According to r2SCAN+U+rVV10, monoclinic Cl9Cs3CuMn2 (C2/m) has a 5p-projected electron count per Cs site in the occupied bands of 6.0, an occupied Cs 5p band center relative to the valence band maximum of -6.40 eV, a 3d-projected electron count per Cu site in the occupied bands of 9.4, an occupied Cu 3d band center relative to the valence band maximum of -1.90 eV, a 3d-projected electron count per Mn site in the occupied bands of 5.2 and an occupied Mn 3d band center relative to the valence band maximum of -3.08 eV.

At the r2SCAN+rVV10 level, C18H30Ag6N4O18S2 (P-1) shows a 2p-projected electron count per N site in the occupied bands of 4.0, an occupied N 2p band center relative to the valence band maximum of -6.09 eV, a 1s-projected electron count per H site in the occupied bands of 0.5, an occupied H 1s band center relative to the valence band maximum of -6.81 eV, a 3p-projected electron count per S site in the occupied bands of 1.3 and an occupied S 3p band center relative to the valence band maximum of -7.50 eV.

At the r2SCAN+rVV10 level, rhombohedral Br2HgPb (R-3m) shows a 6s-projected electron count per Pb site in the occupied bands of 2.0, an occupied Pb 6s band center relative to the valence band maximum of -7.32 eV, a 6p-projected electron count per Pb site in the occupied bands of 1.4, a 5d-projected electron count per Hg site in the occupied bands of 10, an occupied Hg 5d band center relative to the valence band maximum of -4.20 eV and a 4p-projected electron count per Br site in the occupied bands of 5.4.

According to r²SCAN, hexagonal CoLa3 (P6_3/mcm) has a 5d-projected electron count per La site in the occupied bands of 2.3, a band center ε_5d − E_F of occupied La states of -1.42 eV, a 4f-projected electron count per La site in the occupied bands of 0.1, a band center ε_4f − E_F of occupied La states of -1.29 eV, a 3d-projected electron count per Co site in the occupied bands of 7.9 and a band center ε_3d − E_F of occupied Co states of -2.01 eV.

At the r2SCAN+U level, AgVP2O7 (P21/c) shows a 2p-projected electron count per O site in the occupied bands of 5.0 and an occupied O 2p band center relative to the valence band maximum of -4.71 eV.

At the r²SCAN level, Y3Cu2Ga9 (Immm) shows a 4d-projected electron count per Y site in the occupied bands of 2.2, a band center ε_4d − E_F of occupied Y states of -2.58 eV, a 3d-projected electron count per Cu site in the occupied bands of 9.7, a band center ε_3d − E_F of occupied Cu states of -3.70 eV, a 4s-projected electron count per Ga site in the occupied bands of 1.0 and a band center ε_4s − E_F of occupied Ga states of -7.06 eV.

At the r²SCAN level, Pd5ZnP (P4/mmm) shows a 4d-projected electron count per Pd site in the occupied bands of 9.3, a band center ε_4d − E_F of occupied Pd states of -2.81 eV, a 3d-projected electron count per Zn site in the occupied bands of 10, a band center ε_3d − E_F of occupied Zn states of -6.77 eV, a 3p-projected electron count per P site in the occupied bands of 3.4 and a band center ε_3p − E_F of occupied P states of -5.18 eV.

According to r²SCAN, monoclinic Ca2CuPd (P2_1/m) has a 4d-projected electron count per Pd site in the occupied bands of 9.7, a band center ε_4d − E_F of occupied Pd states of -2.99 eV, a 3d-projected electron count per Cu site in the occupied bands of 9.9 and a band center ε_3d − E_F of occupied Cu states of -2.83 eV.

At the r2SCAN+U level, Ba4CoRe2O12 (R-3m) shows a 2p-projected electron count per O site in the occupied bands of 5.0 and an occupied O 2p band center relative to the valence band maximum of -2.74 eV.

According to r2SCAN+rVV10, tetragonal Mg4MnSe5 (I-4) has a 3d-projected electron count per Mn site in the occupied bands of 5.3, an occupied Mn 3d band center relative to the valence band maximum of -2.22 eV, a 4p-projected electron count per Se site in the occupied bands of 5.4 and an occupied Se 4p band center relative to the valence band maximum of -1.94 eV.

According to r2SCAN+U, Cu4CoBr6F (Cm) has a 3d-projected electron count per Cu site in the occupied bands of 9.7, a band center ε_3d − E_F of occupied Cu states of -1.13 eV, a 3d-projected electron count per Co site in the occupied bands of 7.3, a band center ε_3d − E_F of occupied Co states of -4.48 eV, a 4p-projected electron count per Br site in the occupied bands of 5.5 and a band center ε_4p − E_F of occupied Br states of -3.39 eV.

According to r²SCAN, orthorhombic GeMnO (Imm2) has a 2p-projected electron count per O site in the occupied bands of 5.1 and a band center ε_2p − E_F of occupied O states of -5.44 eV.

According to r2SCAN+rVV10, trigonal As3La2Y (P-3m1) has a 5d-projected electron count per La site in the occupied bands of 1.9, a 4f-projected electron count per La site in the occupied bands of 0.2, a band center ε_4f − E_F of occupied La states of -1.27 eV, a 4d-projected electron count per Y site in the occupied bands of 1.8, a 4s-projected electron count per As site in the occupied bands of 1.5 and a band center ε_4s − E_F of occupied As states of -9.77 eV.

According to r2SCAN+rVV10, Sb3Te (Cmcm) has a 5s-projected electron count per Sb site in the occupied bands of 1.8, a band center ε_5s − E_F of occupied Sb states of -9.27 eV, a 5p-projected electron count per Sb site in the occupied bands of 3.1, a band center ε_5p − E_F of occupied Sb states of -3.27 eV, a 5s-projected electron count per Te site in the occupied bands of 1.9 and a band center ε_5s − E_F of occupied Te states of -11.74 eV.

According to r²SCAN, monoclinic GeSi3Zr4 (Pm) has a 4d-projected electron count per Zr site in the occupied bands of 3.2, a band center ε_4d − E_F of occupied Zr states of -2.36 eV, a 4s-projected electron count per Ge site in the occupied bands of 1.3, a band center ε_4s − E_F of occupied Ge states of -9.66 eV, a 4p-projected electron count per Ge site in the occupied bands of 2.9 and a band center ε_4p − E_F of occupied Ge states of -3.75 eV.

At the r²SCAN level, orthorhombic Co5Mg2P3 (Cmc2_1) shows a 3d-projected electron count per Co site in the occupied bands of 8.0, a band center ε_3d − E_F of occupied Co states of -2.16 eV, a 3p-projected electron count per P site in the occupied bands of 4.0 and a band center ε_3p − E_F of occupied P states of -5.46 eV.

According to r2SCAN+U, rhombohedral BaC4Ni3O12 (R32) has a 5p-projected electron count per Ba site in the occupied bands of 5.9, an occupied Ba 5p band center relative to the valence band maximum of -10.44 eV, a 3d-projected electron count per Ni site in the occupied bands of 8.2, an occupied Ni 3d band center relative to the valence band maximum of -2.79 eV, a 2p-projected electron count per C site in the occupied bands of 1.4 and an occupied C 2p band center relative to the valence band maximum of -6.51 eV.

At the r²SCAN level, hexagonal lanthanum heptatantalate (P-6c2) shows a 2p-projected electron count per O site in the occupied bands of 4.9 and an occupied O 2p band center relative to the valence band maximum of -2.39 eV.

According to r²SCAN, orthorhombic GaV8 (Fmmm) has a 3d-projected electron count per V site in the occupied bands of 4.0, a band center ε_3d − E_F of occupied V states of -1.56 eV, a 4s-projected electron count per Ga site in the occupied bands of 1.2, a band center ε_4s − E_F of occupied Ga states of -7.31 eV, a 4p-projected electron count per Ga site in the occupied bands of 2.8 and a band center ε_4p − E_F of occupied Ga states of -2.98 eV.

At the r²SCAN level, tetragonal Al4Au3La2Zr (P-4m2) shows a 5d-projected electron count per La site in the occupied bands of 2.2, a band center ε_5d − E_F of occupied La states of -2.07 eV, a 4f-projected electron count per La site in the occupied bands of 0.2, a band center ε_4f − E_F of occupied La states of -1.47 eV, a 4d-projected electron count per Zr site in the occupied bands of 3.1 and a band center ε_4d − E_F of occupied Zr states of -1.46 eV.

According to r2SCAN+rVV10, monoclinic CeGaTe2 (P2_1/m) has a 5s-projected electron count per Te site in the occupied bands of 1.6, an occupied Te 5s band center relative to the valence band maximum of -11.03 eV, a 5p-projected electron count per Te site in the occupied bands of 4.3 and an occupied Te 5p band center relative to the valence band maximum of -2.50 eV.

According to r²SCAN, monoclinic Co2Ir5Ni2 (C2/m) has a 3d-projected electron count per Co site in the occupied bands of 7.6, a band center ε_3d − E_F of occupied Co states of -2.81 eV, a 3d-projected electron count per Ni site in the occupied bands of 8.7, a band center ε_3d − E_F of occupied Ni states of -2.24 eV, a 5d-projected electron count per Ir site in the occupied bands of 7.9 and a band center ε_5d − E_F of occupied Ir states of -3.74 eV.

According to r²SCAN, tetragonal Ge7InZr4 (I-4m2) has a 4s-projected electron count per Ge site in the occupied bands of 1.4, a band center ε_4s − E_F of occupied Ge states of -8.88 eV, a 4p-projected electron count per Ge site in the occupied bands of 2.7 and a band center ε_4p − E_F of occupied Ge states of -3.47 eV.

At the r²SCAN level, monoclinic Au8GaSi2 (C2/m) shows a 5d-projected electron count per Au site in the occupied bands of 9.6, a band center ε_5d − E_F of occupied Au states of -5.00 eV, a 4s-projected electron count per Ga site in the occupied bands of 1.4, a band center ε_4s − E_F of occupied Ga states of -6.78 eV, a 4p-projected electron count per Ga site in the occupied bands of 2.3 and a band center ε_4p − E_F of occupied Ga states of -4.47 eV.

According to r²SCAN, triclinic AgO8S2Sr (P-1) has a 4d-projected electron count per Ag site in the occupied bands of 9.4, an occupied Ag 4d band center relative to the valence band maximum of -2.38 eV, a 3p-projected electron count per S site in the occupied bands of 1.2, an occupied S 3p band center relative to the valence band maximum of -6.42 eV, a 2p-projected electron count per O site in the occupied bands of 4.9 and an occupied O 2p band center relative to the valence band maximum of -3.23 eV.

According to r2SCAN+rVV10, monoclinic silicon monotelluride (C2) has a 3p-projected electron count per Si site in the occupied bands of 2.6, a 5s-projected electron count per Te site in the occupied bands of 1.8, an occupied Te 5s band center relative to the valence band maximum of -11.23 eV, a 5p-projected electron count per Te site in the occupied bands of 4.2 and an occupied Te 5p band center relative to the valence band maximum of -2.89 eV.

According to r²SCAN, rhombohedral F6PaTl (R-3m) has a 5f-projected electron count per Pa site in the occupied bands of 1.4, an occupied Pa 5f band center relative to the valence band maximum of -2.81 eV, a 2p-projected electron count per F site in the occupied bands of 5.4 and an occupied F 2p band center relative to the valence band maximum of -2.82 eV.

At the r2SCAN+U level, LiPu4F10 (P-1) shows a 6d-projected electron count per Pu site in the occupied bands of 0.8, a band center ε_6d − E_F of occupied Pu states of -8.54 eV, a 5f-projected electron count per Pu site in the occupied bands of 5.8, a band center ε_5f − E_F of occupied Pu states of -1.03 eV, a 2p-projected electron count per F site in the occupied bands of 5.5 and a band center ε_2p − E_F of occupied F states of -8.10 eV.

According to r2SCAN+rVV10, triclinic C12H16B2CaO6 (P-1) has a 1s-projected electron count per H site in the occupied bands of 0.6, an occupied H 1s band center relative to the valence band maximum of -5.44 eV, a 2p-projected electron count per B site in the occupied bands of 1.3, an occupied B 2p band center relative to the valence band maximum of -5.23 eV, a 2p-projected electron count per C site in the occupied bands of 2.9 and an occupied C 2p band center relative to the valence band maximum of -3.63 eV.

At the r²SCAN level, tetragonal CaCe2F4Se2 (I4/mmm) shows a 2p-projected electron count per F site in the occupied bands of 5.7 and an occupied F 2p band center relative to the valence band maximum of -6.64 eV.

According to r²SCAN, trigonal Au2Ca3P4Zn2 (P-3m1) has a 5d-projected electron count per Au site in the occupied bands of 9.5, a band center ε_5d − E_F of occupied Au states of -6.08 eV, a 3d-projected electron count per Zn site in the occupied bands of 10, a band center ε_3d − E_F of occupied Zn states of -8.38 eV, a 3p-projected electron count per P site in the occupied bands of 4.6 and a band center ε_3p − E_F of occupied P states of -3.94 eV.

According to r²SCAN, orthorhombic AsCuZr2 (Amm2) has a 4d-projected electron count per Zr site in the occupied bands of 3.2, a band center ε_4d − E_F of occupied Zr states of -2.02 eV, a 3d-projected electron count per Cu site in the occupied bands of 9.6, a band center ε_3d − E_F of occupied Cu states of -3.61 eV, a 4s-projected electron count per As site in the occupied bands of 1.5 and a band center ε_4s − E_F of occupied As states of -12.20 eV.